[r²SCAN+U] Mn2CoRbO6 [P-31m, trigonal]: volume = 14.1 Å³ per atom